According to mTASK, MgB2O4 (I4/m) has a calculated minimum direct band gap of 8.997 eV. According to HSE, NbLiN2 (R-3m, rhombohedral) has a calculated minimum direct band gap of 2.260 eV. According to rev-vdW-DF2, SnIBr2 (C2/m) (-3% biaxial strain in the (001) plane, other dimensions held) has a calculated minimum direct band gap of 1.559 eV. According to PBE0, HgNiF6 (R-3, rhombohedral) has a calculated minimum direct band gap of 3.902 eV. At the GGA-PBEsol level, Pb3Sn3STe5 (Cm, monoclinic) shows a calculated minimum direct band gap of 0.232 eV. At the GGA-PBEsol level, Cd5MgSe6 (C222, orthorhombic) shows a calculated minimum direct band gap of 0.802 eV. According to GGA-PBEsol, RhLiRb2F6 (Fm-3m, cubic) has a calculated minimum direct band gap of 1.832 eV. According to GGA-PBEsol, Na2CdGeSe3Te (Cm) (on the lattice of Ag2CdGeSe3Te) has a calculated minimum direct band gap of 0.843 eV.